Relaxed structures from a DFT study of Sb on Ag's site at the 1/2⟨110⟩ edge dislocation in Ag (Fm-3m)

They can include metastable forms and reference structures, such as a clean host or a free molecule. Learned potentials proposed many of the starting structures, and made any amorphous part.

The defect in the dipole's cell (Ag743Sb), relaxed in PBEsol with the first 504 atoms held:
744
Lattice="44.7243 0 0 0.0742 28.0606 2.4825 0 0 9.93" pbc="T T T"
Ag 2.851 1.278 0.74
Ag 5.831 1.37 0.713
Ag 8.823 1.406 0.7
Ag 11.834 1.407 0.698
Ag 14.84 1.382 0.706
Ag 21.371 8.113 0.733
Ag 38.652 0.923 0.821
Ag 41.619 1.02 0.801
Ag 44.594 1.149 0.772
Ag 2.205 8.219 0.763
Ag 18.615 8.267 0.823
Ag 4.942 8.344 0.886
Ag 15.89 8.344 0.969
Ag 7.666 8.354 1.034
Ag 10.408 8.318 1.119
Ag 13.159 8.323 1.093
Ag 7.291 3.689 1.427
Ag 10.323 3.689 1.405
Ag 13.361 3.683 1.412
Ag 16.388 3.652 1.448
Ag 1.283 3.509 1.516
Ag 19.396 3.549 1.497
Ag 4.277 3.631 1.471
Ag 28.517 10.221 1.529
Ag 31.339 10.193 1.513
Ag 34.165 10.188 1.512
Ag 36.99 10.206 1.524
Ag 39.812 10.262 1.542
Ag 34.188 3.17 1.587
Ag 37.128 3.201 1.586
Ag 40.073 3.27 1.574
Ag 43.03 3.377 1.551
Ag 25.702 10.288 1.553
Ag 22.903 10.407 1.585
Ag 42.62 10.367 1.566
Ag 0.684 10.513 1.605
Ag 20.121 10.562 1.635
Ag 39.712 17.345 1.584
Ag 3.462 10.659 1.667
Ag 6.243 10.733 1.748
Ag 17.342 10.686 1.708
Ag 42.49 17.479 1.653
Ag 0.55 17.631 1.697
Ag 3.353 17.748 1.724
Ag 6.171 17.817 1.743
Ag 14.646 17.824 1.748
Ag 9.02 10.729 1.817
Ag 11.79 10.718 1.832
Ag 14.562 10.723 1.789
Ag 8.997 17.844 1.758
Ag 11.822 17.844 1.761
Ag 8.808 5.973 2.09
Ag 11.844 5.965 2.076
Ag 14.892 5.957 2.115
Ag 17.975 5.896 2.209
Ag 5.738 5.956 2.161
Ag 41.464 5.625 2.344
Ag 23.972 5.651 2.331
Ag 44.409 5.737 2.311
Ag 21.005 5.773 2.288
Ag 2.676 5.865 2.253
Ag 38.246 19.675 2.345
Ag 29.819 5.511 2.363
Ag 32.726 5.492 2.366
Ag 35.631 5.503 2.367
Ag 38.542 5.545 2.361
Ag 26.904 5.562 2.354
Ag 35.565 12.558 2.35
Ag 38.371 12.588 2.378
Ag 41.173 12.672 2.41
Ag 43.964 12.809 2.443
Ag 7.437 27.154 2.445
Ag 10.408 27.176 2.444
Ag 13.383 27.163 2.445
Ag 2.026 12.96 2.481
Ag 18.78 12.996 2.5
Ag 4.818 13.067 2.527
Ag 40.976 19.775 2.482
Ag 40.269 26.726 2.541
Ag 43.249 26.849 2.509
Ag 1.503 26.981 2.479
Ag 4.472 27.089 2.455
Ag 16.354 27.112 2.452
Ag 7.614 13.105 2.576
Ag 10.404 13.104 2.605
Ag 13.193 13.098 2.594
Ag 15.985 13.076 2.55
Ag 43.745 19.926 2.555
Ag 1.839 20.052 2.575
Ag 4.688 20.14 2.578
Ag 7.549 20.188 2.581
Ag 10.413 20.203 2.584
Ag 13.275 20.193 2.583
Ag 37.287 26.649 2.564
Ag 1.36 1.215 3.238
Ag 4.34 1.331 3.207
Ag 7.325 1.394 3.187
Ag 10.328 1.41 3.181
Ag 13.339 1.399 3.183
Ag 16.335 1.353 3.197
Ag 31.307 7.837 3.17
Ag 34.17 7.833 3.171
Ag 25.595 7.933 3.179
Ag 28.447 7.867 3.174
Ag 37.033 7.854 3.174
Ag 39.893 7.911 3.177
Ag 22.768 8.042 3.195
Ag 42.737 8.008 3.181
Ag 0.821 8.142 3.21
Ag 36.953 14.933 3.188
Ag 39.749 14.986 3.238
Ag 37.169 0.891 3.308
Ag 40.134 0.966 3.295
Ag 43.105 1.082 3.269
Ag 19.987 8.192 3.252
Ag 3.578 8.291 3.299
Ag 42.539 15.107 3.282
Ag 0.601 15.26 3.319
Ag 17.251 8.322 3.375
Ag 6.304 8.363 3.445
Ag 3.395 15.386 3.351
Ag 6.198 15.457 3.383
Ag 9.004 15.478 3.409
Ag 11.808 15.476 3.415
Ag 14.612 15.46 3.395
Ag 0.195 22.325 3.434
Ag 3.134 22.431 3.405
Ag 6.052 22.502 3.391
Ag 8.961 22.537 3.387
Ag 11.866 22.54 3.388
Ag 14.774 22.515 3.392
Ag 14.527 8.338 3.522
Ag 41.941 22.197 3.485
Ag 9.034 8.334 3.572
Ag 11.785 8.315 3.603
Ag 38.895 22.092 3.571
Ag 5.781 3.67 3.93
Ag 8.806 3.692 3.894
Ag 11.843 3.686 3.887
Ag 14.876 3.675 3.91
Ag 41.549 3.32 4.047
Ag 44.516 3.442 4.017
Ag 2.778 3.575 3.977
Ag 17.894 3.609 3.955
Ag 27.108 10.249 4.022
Ag 29.928 10.204 4.002
Ag 32.752 10.188 3.993
Ag 35.578 10.193 3.999
Ag 38.402 10.228 4.015
Ag 24.3 10.341 4.05
Ag 41.218 10.309 4.035
Ag 38.321 17.31 4.025
Ag 35.658 3.181 4.069
Ag 38.599 3.23 4.064
Ag 44.016 10.436 4.065
Ag 21.511 10.482 4.09
Ag 2.073 10.59 4.115
Ag 41.101 17.405 4.104
Ag 18.733 10.634 4.151
Ag 4.852 10.708 4.189
Ag 15.952 10.715 4.233
Ag 43.88 17.557 4.16
Ag 1.949 17.695 4.195
Ag 4.76 17.789 4.216
Ag 7.584 17.835 4.234
Ag 10.41 17.846 4.244
Ag 13.234 17.837 4.239
Ag 16.056 17.802 4.22
Ag 43.327 24.556 4.23
Ag 1.575 24.684 4.197
Ag 4.529 24.784 4.176
Ag 7.472 24.844 4.168
Ag 10.412 24.866 4.168
Ag 13.353 24.854 4.169
Ag 7.633 10.738 4.27
Ag 10.406 10.721 4.314
Ag 13.175 10.72 4.3
Ag 40.337 24.427 4.273
Ag 16.433 5.937 4.64
Ag 7.278 5.972 4.6
Ag 10.327 5.968 4.559
Ag 13.363 5.963 4.571
Ag 19.499 5.839 4.736
Ag 4.199 5.92 4.693
Ag 28.363 5.532 4.842
Ag 31.273 5.498 4.847
Ag 34.178 5.494 4.849
Ag 37.086 5.52 4.848
Ag 25.441 5.602 4.827
Ag 40.001 5.581 4.837
Ag 22.495 5.708 4.795
Ag 42.932 5.678 4.812
Ag 1.173 5.801 4.769
Ag 34.163 12.555 4.823
Ag 36.968 12.568 4.845
Ag 39.773 12.623 4.877
Ag 42.57 12.736 4.909
Ag 0.633 12.886 4.944
Ag 39.609 19.711 4.902
Ag 2.988 27.04 4.948
Ag 5.954 27.127 4.931
Ag 14.869 27.143 4.93
Ag 8.922 27.17 4.926
Ag 11.896 27.174 4.927
Ag 3.421 13.022 4.986
Ag 17.383 13.045 5.007
Ag 6.216 13.094 5.035
Ag 42.354 19.851 5.01
Ag 38.779 26.68 5.037
Ag 41.759 26.784 5.008
Ag 44.739 26.916 4.976
Ag 9.01 13.107 5.078
Ag 11.798 13.101 5.087
Ag 14.588 13.092 5.058
Ag 0.425 19.994 5.052
Ag 3.261 20.101 5.06
Ag 6.118 20.168 5.062
Ag 8.981 20.199 5.065
Ag 11.844 20.201 5.067
Ag 14.705 20.178 5.064
Ag 44.594 1.149 5.736
Ag 2.851 1.278 5.705
Ag 5.831 1.37 5.678
Ag 8.823 1.406 5.665
Ag 11.834 1.407 5.663
Ag 14.84 1.382 5.671
Ag 29.877 7.848 5.654
Ag 32.739 7.832 5.652
Ag 35.602 7.84 5.655
Ag 27.019 7.895 5.659
Ag 38.464 7.878 5.658
Ag 24.177 7.982 5.667
Ag 41.318 7.954 5.66
Ag 21.371 8.113 5.698
Ag 44.147 8.07 5.673
Ag 2.206 8.219 5.728
Ag 38.352 14.95 5.695
Ag 41.145 15.039 5.744
Ag 38.651 0.923 5.786
Ag 41.619 1.02 5.766
Ag 18.615 8.267 5.788
Ag 43.932 15.184 5.784
Ag 1.997 15.329 5.818
Ag 4.796 15.429 5.849
Ag 4.942 8.344 5.851
Ag 15.89 8.344 5.934
Ag 16.013 15.44 5.86
Ag 7.601 15.472 5.88
Ag 10.407 15.479 5.898
Ag 13.21 15.471 5.89
Ag 43.437 22.262 5.939
Ag 1.668 22.382 5.9
Ag 4.594 22.471 5.879
Ag 7.507 22.523 5.871
Ag 10.414 22.542 5.87
Ag 13.32 22.531 5.872
Ag 7.666 8.354 5.999
Ag 40.428 22.137 6.005
Ag 10.408 8.318 6.084
Ag 13.159 8.323 6.058
Ag 4.277 3.631 6.436
Ag 7.291 3.689 6.392
Ag 10.324 3.689 6.37
Ag 13.361 3.683 6.378
Ag 16.388 3.652 6.413
Ag 40.073 3.27 6.54
Ag 43.03 3.377 6.516
Ag 1.283 3.509 6.481
Ag 19.396 3.549 6.462
Ag 28.517 10.221 6.494
Ag 31.34 10.193 6.478
Ag 34.165 10.188 6.477
Ag 36.99 10.206 6.489
Ag 25.702 10.289 6.518
Ag 39.812 10.262 6.507
Ag 42.62 10.367 6.531
Ag 39.712 17.345 6.549
Ag 34.188 3.17 6.552
Ag 37.128 3.201 6.55
Ag 22.903 10.407 6.55
Ag 0.684 10.512 6.57
Ag 20.121 10.562 6.6
Ag 3.462 10.659 6.632
Ag 42.49 17.479 6.618
Ag 8.942 24.859 6.65
Ag 6.243 10.733 6.713
Ag 17.343 10.687 6.673
Ag 0.55 17.631 6.662
Ag 3.353 17.748 6.689
Ag 6.171 17.817 6.708
Ag 8.997 17.844 6.723
Ag 11.822 17.844 6.725
Ag 14.646 17.824 6.713
Ag 41.834 24.489 6.733
Ag 0.092 24.622 6.695
Ag 3.054 24.738 6.667
Ag 6.001 24.819 6.653
Ag 14.825 24.834 6.654
Ag 11.883 24.864 6.651
Ag 9.02 10.73 6.781
Ag 11.79 10.718 6.797
Ag 14.563 10.723 6.754
Ag 38.835 24.379 6.779
Ag 11.843 5.965 7.041
Ag 5.738 5.956 7.126
Ag 8.807 5.973 7.055
Ag 14.893 5.957 7.08
Ag 2.676 5.865 7.218
Ag 17.974 5.896 7.174
Ag 29.819 5.511 7.328
Ag 32.726 5.492 7.331
Ag 35.631 5.503 7.332
Ag 38.542 5.546 7.326
Ag 26.904 5.562 7.319
Ag 41.464 5.625 7.309
Ag 23.972 5.651 7.296
Ag 44.409 5.737 7.276
Ag 21.005 5.773 7.252
Ag 35.565 12.558 7.314
Ag 38.371 12.589 7.343
Ag 38.246 19.675 7.31
Ag 41.173 12.673 7.375
Ag 43.964 12.809 7.408
Ag 2.026 12.96 7.446
Ag 40.976 19.775 7.447
Ag 1.503 26.981 7.444
Ag 4.472 27.089 7.42
Ag 16.354 27.112 7.416
Ag 7.437 27.154 7.41
Ag 10.408 27.176 7.409
Ag 13.383 27.163 7.411
Ag 18.78 12.996 7.465
Ag 4.818 13.067 7.492
Ag 7.614 13.105 7.541
Ag 15.985 13.076 7.515
Ag 43.745 19.926 7.52
Ag 1.839 20.052 7.54
Ag 4.688 20.14 7.543
Ag 7.549 20.188 7.546
Ag 10.413 20.203 7.549
Ag 13.275 20.193 7.548
Ag 37.287 26.649 7.529
Ag 40.269 26.726 7.506
Ag 43.249 26.849 7.474
Ag 10.404 13.104 7.57
Ag 13.192 13.098 7.559
Ag 10.327 1.41 8.146
Ag 13.339 1.398 8.148
Ag 31.307 7.837 8.135
Ag 34.17 7.833 8.136
Ag 25.595 7.933 8.144
Ag 28.447 7.867 8.139
Ag 37.033 7.854 8.139
Ag 39.893 7.911 8.141
Ag 42.737 8.008 8.146
Ag 43.105 1.082 8.234
Ag 1.36 1.215 8.203
Ag 4.34 1.331 8.172
Ag 7.325 1.394 8.152
Ag 16.335 1.353 8.162
Ag 22.768 8.043 8.16
Ag 0.821 8.142 8.175
Ag 19.987 8.192 8.217
Ag 36.954 14.932 8.153
Ag 39.749 14.986 8.203
Ag 42.539 15.107 8.247
Ag 37.169 0.891 8.273
Ag 40.134 0.966 8.26
Ag 3.578 8.291 8.264
Ag 17.251 8.322 8.34
Ag 0.601 15.26 8.284
Ag 3.395 15.386 8.316
Ag 6.198 15.457 8.348
Ag 6.304 8.363 8.41
Ag 9.004 15.478 8.374
Ag 11.808 15.476 8.38
Ag 14.612 15.46 8.36
Ag 41.941 22.198 8.45
Ag 0.196 22.325 8.399
Ag 3.134 22.43 8.37
Ag 6.052 22.502 8.356
Ag 8.961 22.537 8.352
Ag 11.866 22.54 8.353
Ag 14.774 22.515 8.357
Ag 9.034 8.333 8.537
Ag 14.527 8.338 8.487
Ag 38.895 22.092 8.536
Ag 11.785 8.315 8.568
Ag 2.778 3.575 8.942
Ag 17.894 3.609 8.92
Ag 5.782 3.67 8.895
Ag 8.805 3.692 8.86
Ag 11.843 3.686 8.852
Ag 14.877 3.675 8.874
Ag 35.658 3.181 9.034
Ag 38.599 3.23 9.029
Ag 41.55 3.319 9.012
Ag 44.516 3.442 8.982
Ag 27.108 10.249 8.987
Ag 29.928 10.204 8.967
Ag 32.752 10.188 8.958
Ag 35.578 10.193 8.964
Ag 38.402 10.228 8.98
Ag 24.3 10.341 9.015
Ag 41.218 10.309 9
Ag 44.016 10.436 9.03
Ag 38.321 17.309 8.989
Ag 21.51 10.483 9.055
Ag 2.073 10.59 9.08
Ag 18.732 10.634 9.116
Ag 41.101 17.405 9.068
Ag 43.88 17.557 9.124
Ag 4.529 24.783 9.141
Ag 7.472 24.844 9.133
Ag 10.413 24.866 9.133
Ag 13.353 24.854 9.134
Ag 4.852 10.708 9.154
Ag 7.633 10.737 9.235
Ag 15.952 10.715 9.198
Ag 1.949 17.695 9.159
Ag 4.761 17.789 9.18
Ag 7.584 17.835 9.198
Ag 10.41 17.847 9.208
Ag 13.234 17.837 9.203
Ag 16.056 17.802 9.184
Ag 40.337 24.427 9.238
Ag 43.327 24.556 9.195
Ag 1.575 24.684 9.162
Ag 10.405 10.721 9.279
Ag 13.175 10.721 9.265
Ag 10.328 5.968 9.524
Ag 13.363 5.963 9.535
Ag 16.434 5.937 9.606
Ag 7.278 5.973 9.566
Ag 1.173 5.801 9.734
Ag 19.5 5.839 9.701
Ag 4.199 5.92 9.658
Ag 28.363 5.532 9.807
Ag 31.273 5.498 9.812
Ag 34.178 5.494 9.814
Ag 37.086 5.52 9.813
Ag 25.441 5.602 9.792
Ag 40.001 5.581 9.802
Ag 22.495 5.708 9.76
Ag 42.932 5.678 9.777
Ag 34.163 12.555 9.788
Ag 36.968 12.568 9.81
Ag 39.773 12.623 9.842
Ag 42.57 12.736 9.874
Ag 0.633 12.886 9.909
Ag 39.609 19.711 9.866
Ag 44.739 26.916 9.94
Ag 2.988 27.04 9.912
Ag 5.954 27.127 9.895
Ag 14.869 27.143 9.894
Ag 8.921 27.17 9.89
Ag 11.896 27.174 9.892
Ag 3.421 13.022 9.951
Ag 17.383 13.045 9.972
Ag 6.216 13.094 10
Ag 9.01 13.106 10.043
Ag 14.588 13.092 10.023
Ag 42.354 19.851 9.974
Ag 0.425 19.994 10.016
Ag 3.261 20.101 10.024
Ag 6.118 20.168 10.026
Ag 8.981 20.199 10.029
Ag 11.844 20.201 10.031
Ag 14.705 20.178 10.028
Ag 38.779 26.68 10.001
Ag 41.759 26.784 9.972
Ag 11.798 13.101 10.052
Ag 29.877 7.848 10.619
Ag 32.739 7.832 10.617
Ag 35.602 7.84 10.62
Ag 27.019 7.895 10.624
Ag 38.464 7.878 10.623
Ag 24.177 7.982 10.632
Ag 41.318 7.954 10.625
Ag 44.147 8.07 10.638
Ag 38.352 14.95 10.66
Ag 41.145 15.039 10.708
Ag 43.932 15.184 10.748
Ag 1.997 15.329 10.782
Ag 4.796 15.429 10.813
Ag 16.014 15.439 10.824
Ag 7.601 15.472 10.844
Ag 4.595 22.471 10.843
Ag 7.507 22.523 10.835
Ag 10.414 22.542 10.834
Ag 13.32 22.531 10.836
Ag 10.406 15.479 10.862
Ag 13.21 15.471 10.854
Ag 43.437 22.262 10.903
Ag 1.668 22.382 10.864
Ag 40.428 22.137 10.969
Ag 3.054 24.739 11.631
Ag 6.002 24.819 11.617
Ag 14.825 24.834 11.618
Ag 8.943 24.859 11.614
Ag 11.883 24.864 11.615
Ag 38.835 24.379 11.743
Ag 41.834 24.489 11.697
Ag 0.092 24.622 11.659
Ag 17.828 1.31 0.727
Ag 26.77 0.948 0.807
Ag 29.738 0.885 0.819
Ag 32.715 0.862 0.827
Ag 35.688 0.873 0.828
Ag 23.797 1.056 0.786
Ag 20.814 1.188 0.758
Ag 22.386 3.414 1.538
Ag 28.304 3.217 1.579
Ag 31.246 3.177 1.584
Ag 25.354 3.297 1.564
Ag 25.827 17.357 1.584
Ag 23.044 17.499 1.647
Ag 20.264 17.663 1.691
Ag 17.461 17.767 1.723
Ag 30.025 19.705 2.197
Ag 32.775 19.713 2.152
Ag 35.521 19.685 2.211
Ag 32.761 12.555 2.338
Ag 27.293 19.661 2.325
Ag 27.155 12.606 2.385
Ag 29.958 12.567 2.352
Ag 24.356 12.7 2.421
Ag 21.567 12.85 2.456
Ag 24.54 19.773 2.466
Ag 21.785 19.959 2.546
Ag 25.291 26.757 2.522
Ag 22.305 26.888 2.494
Ag 19.324 27.018 2.47
Ag 18.973 20.079 2.568
Ag 16.131 20.155 2.576
Ag 31.286 26.635 2.568
Ag 34.297 26.629 2.578
Ag 28.283 26.664 2.552
Ag 19.319 1.256 3.225
Ag 28.583 14.943 3.191
Ag 31.373 14.934 3.152
Ag 34.161 14.926 3.152
Ag 25.787 15 3.244
Ag 28.251 0.909 3.297
Ag 31.229 0.873 3.309
Ag 34.206 0.866 3.312
Ag 25.287 0.994 3.28
Ag 22.305 1.122 3.257
Ag 22.997 15.136 3.286
Ag 20.209 15.295 3.321
Ag 17.414 15.406 3.359
Ag 20.612 22.36 3.426
Ag 17.686 22.456 3.402
Ag 23.543 22.225 3.462
Sb 26.706 22.132 3.602
Ag 29.839 22.069 3.681
Ag 32.81 22.066 3.681
Ag 35.83 22.057 3.652
Ag 30 17.309 3.947
Ag 32.771 17.312 3.92
Ag 23.874 3.35 4.035
Ag 20.893 3.482 4.001
Ag 27.22 17.316 4.025
Ag 35.543 17.296 3.95
Ag 29.774 3.192 4.065
Ag 32.718 3.171 4.068
Ag 26.83 3.25 4.057
Ag 24.436 17.419 4.103
Ag 21.657 17.589 4.155
Ag 18.865 17.722 4.19
Ag 22.208 24.598 4.219
Ag 19.244 24.72 4.19
Ag 16.295 24.806 4.175
Ag 28.306 24.393 4.331
Ag 37.333 24.352 4.32
Ag 25.172 24.479 4.26
Ag 34.316 24.346 4.351
Ag 31.303 24.364 4.351
Ag 31.399 19.715 4.646
Ag 34.151 19.703 4.652
Ag 31.359 12.561 4.825
Ag 28.664 19.669 4.753
Ag 36.886 19.669 4.755
Ag 25.755 12.645 4.888
Ag 28.556 12.582 4.851
Ag 22.961 12.771 4.922
Ag 25.913 19.694 4.906
Ag 17.837 27.072 4.942
Ag 20.174 12.929 4.959
Ag 23.172 19.878 5.006
Ag 20.384 20.026 5.045
Ag 26.788 26.697 5.014
Ag 29.796 26.658 5.049
Ag 23.791 26.826 4.994
Ag 20.809 26.958 4.966
Ag 17.553 20.123 5.055
Ag 32.801 26.636 5.061
Ag 35.798 26.635 5.055
Ag 32.767 14.929 5.629
Ag 35.557 14.926 5.649
Ag 20.813 1.19 5.724
Ag 17.826 1.311 5.693
Ag 29.977 14.94 5.651
Ag 27.184 14.967 5.7
Ag 24.392 15.064 5.749
Ag 26.77 0.941 5.774
Ag 29.736 0.881 5.784
Ag 32.719 0.866 5.794
Ag 35.691 0.874 5.795
Ag 23.8 1.051 5.75
Ag 21.605 15.221 5.786
Ag 18.813 15.359 5.822
Ag 22.096 22.3 5.932
Ag 19.149 22.413 5.895
Ag 16.228 22.49 5.877
Ag 25.086 22.159 6.03
Ag 37.361 22.064 6.098
Ag 28.311 22.082 6.171
Ag 31.309 22.072 6.174
Ag 34.314 22.059 6.156
Ag 31.385 17.315 6.409
Ag 34.156 17.305 6.411
Ag 28.303 3.214 6.544
Ag 31.245 3.175 6.548
Ag 25.355 3.293 6.529
Ag 22.388 3.412 6.501
Ag 28.609 17.314 6.468
Ag 36.931 17.294 6.466
Ag 25.828 17.362 6.554
Ag 23.05 17.508 6.616
Ag 20.265 17.665 6.656
Ag 17.462 17.767 6.687
Ag 23.706 24.528 6.722
Ag 20.724 24.662 6.686
Ag 17.769 24.767 6.664
Ag 35.826 24.341 6.822
Ag 26.734 24.395 6.764
Ag 29.793 24.373 6.829
Ag 32.811 24.355 6.839
Ag 32.776 19.712 7.118
Ag 30.025 19.708 7.167
Ag 35.522 19.685 7.176
Ag 29.958 12.569 7.317
Ag 32.762 12.554 7.303
Ag 27.29 19.697 7.301
Ag 27.155 12.61 7.351
Ag 24.357 12.704 7.388
Ag 21.567 12.851 7.421
Ag 24.556 19.794 7.447
Ag 19.322 27.02 7.436
Ag 21.788 19.96 7.514
Ag 18.973 20.079 7.532
Ag 16.13 20.154 7.542
Ag 31.298 26.644 7.541
Ag 34.303 26.632 7.544
Ag 28.282 26.664 7.508
Ag 25.295 26.751 7.481
Ag 22.302 26.889 7.462
Ag 31.374 14.93 8.117
Ag 34.162 14.926 8.117
Ag 25.285 0.993 8.247
Ag 22.309 1.118 8.219
Ag 19.32 1.254 8.19
Ag 28.582 14.948 8.155
Ag 25.787 15.009 8.209
Ag 28.253 0.905 8.264
Ag 31.224 0.866 8.27
Ag 34.204 0.863 8.278
Ag 22.997 15.139 8.25
Ag 20.21 15.297 8.286
Ag 17.414 15.406 8.323
Ag 23.588 22.23 8.437
Ag 20.616 22.359 8.39
Ag 17.685 22.456 8.366
Ag 26.668 22.115 8.539
Ag 29.788 22.074 8.643
Ag 32.807 22.065 8.649
Ag 35.833 22.057 8.616
Ag 30.002 17.308 8.911
Ag 32.772 17.31 8.885
Ag 35.543 17.296 8.915
Ag 29.775 3.192 9.028
Ag 32.717 3.169 9.033
Ag 26.831 3.251 9.019
Ag 23.873 3.351 8.999
Ag 20.894 3.48 8.965
Ag 27.22 17.326 8.992
Ag 24.437 17.427 9.07
Ag 21.66 17.593 9.12
Ag 16.295 24.806 9.14
Ag 18.865 17.721 9.155
Ag 25.217 24.454 9.208
Ag 22.213 24.594 9.179
Ag 19.245 24.719 9.156
Ag 34.317 24.345 9.317
Ag 28.247 24.366 9.261
Ag 31.295 24.356 9.314
Ag 37.334 24.352 9.285
Ag 31.4 19.712 9.609
Ag 34.151 19.702 9.617
Ag 28.658 19.682 9.702
Ag 36.886 19.669 9.72
Ag 28.556 12.583 9.815
Ag 31.359 12.559 9.79
Ag 25.755 12.648 9.851
Ag 22.961 12.772 9.886
Ag 20.173 12.928 9.924
Ag 25.929 19.728 9.856
Ag 20.813 26.956 9.93
Ag 17.837 27.071 9.907
Ag 23.181 19.882 9.967
Ag 20.385 20.023 10.007
Ag 17.555 20.122 10.02
Ag 29.779 26.643 10.004
Ag 32.797 26.631 10.026
Ag 35.797 26.634 10.021
Ag 26.787 26.701 9.978
Ag 23.802 26.816 9.951
Ag 29.979 14.937 10.615
Ag 32.768 14.928 10.594
Ag 35.558 14.925 10.614
Ag 27.185 14.966 10.665
Ag 24.391 15.062 10.713
Ag 21.603 15.217 10.749
Ag 18.813 15.359 10.787
Ag 16.229 22.49 10.843
Ag 25.07 22.161 10.926
Ag 22.09 22.296 10.886
Ag 19.148 22.412 10.857
Ag 28.253 22.082 11.041
Ag 31.297 22.069 11.125
Ag 34.313 22.059 11.119
Ag 37.361 22.064 11.063
Ag 28.614 17.307 11.429
Ag 31.388 17.312 11.373
Ag 34.157 17.304 11.376
Ag 36.931 17.294 11.431
Ag 20.726 24.66 11.649
Ag 17.768 24.767 11.628
Ag 26.72 24.419 11.691
Ag 23.703 24.526 11.672
Ag 32.803 24.35 11.8
Ag 35.826 24.341 11.786
Ag 29.773 24.357 11.77
